formula & system & method & conduction-band effective mass [m₀] \\
\hline
cubic spinel CdIn2O4 & (110) biaxial strain, ε = +1.5% & GGA-PBE & 0.15 \\